DFT results

With HSE06, we obtain for tetragonal SnAu$_2$MgCa in I$\bar{4}$m2 a bulk modulus of 65 GPa.
With PET-OMat-S (machine-learned potential), we obtain for La3TlZn2 in P-3m1 a bulk modulus of 41 GPa.
With PBEsol, we obtain for monoclinic CdSrBaB$_2$O$_6$ in Cm a bulk modulus of 92 GPa.
With MACE-MPA-0 (machine-learned potential), we obtain for tetragonal Ru$_2$W$_2$Ta in I4/mmm a bulk modulus of 257 GPa.
With PET-OMat-S (machine-learned potential), we obtain for Fe2InPb in Imm2 a bulk modulus of 72 GPa.
Calculations on trigonal Ta$_4$CSb$_2$P in P$\bar{3}$m1 with PET-OMat-S (machine-learned potential) yield a bulk modulus of 164 GPa.
Calculations on LaPd2Cd in R-3m with PET-OMat-S (machine-learned potential) yield a bulk modulus of 67 GPa.
With MACE-MPA-0 (machine-learned potential), we obtain for Sr2AgAuCu2Si4 in C222 a bulk modulus of 77 GPa.